DFT results

| Compound | Case | Method | Remark | Result |
|---|---|---|---|---|
| anatase TiO$_2$ supercell of 8 formula units with 1 Nd substituting for Ti and 1 F for O | minimum-energy arrangement among those tried, cell and ions relaxed to zero stress, Cm, a ≤ b along the undistorted anatase axes, single-domain state, fixed cell, 0 K | LDA | the same calculation in r2SCAN+rVV10 missed its lab check; the cell is polar, so this may be a frozen ferroelectric's response | b-axis relative permittivity between −1 and +1 MV/cm 75.2; field-induced polarization along b at 1 MV/cm 6.57 μC/cm2; b-axis energy storage density (ESD) at 1 MV/cm 3.11 J/cm³ |
| amorphous form of InGaZnO$_4$ | Zn atom (bonded to 5 O; 3.51 Å from the defect) at an O vacancy (charge +2; the missing O was bonded to 1 In, 2 Ga and 1 Zn; nearest metals Ga at 2.3 Å, In at 2.4 Å, Ga at 2.5 Å, Ga at 2.8 Å and Zn at 2.9 Å) | r2SCAN | not checked against measurements; a learned potential made the glass; without the cell's charged background, about 0.2 eV higher per unit of positive charge; with the core hole its sign may differ | Zn 1s XPS binding energy shift (initial-state approximation) referenced to the mean of all Zn sites in the defect-free film 0.61 eV; Zn 1s binding energy shift in the initial-state approximation, relative to the same atom without the defect 0.72 eV |
| gaseous Ir(SiH3)(CO)2 | name: dicarbonyl(silyl)iridium | ωB97M-V without VV10//ωB97X-D3(BJ) | - | dipole moment μ 1.93 D |
| an extra H atom in amorphous Pd78Cu6Si16 | in one cell, at the most stable site, with nearby atoms Pd 1.81, Pd 1.83, Pd 1.86, Pd 2.23 Å away, without zero-point energy | r2SCAN | this method missed its lab check on diffusion barriers; a lowest site has an imaginary mode, so a lower one may exist; a learned potential made the glass | E$_{sol}$ (most stable site, per atom, vs. H$_2$ gas) -0.12 eV |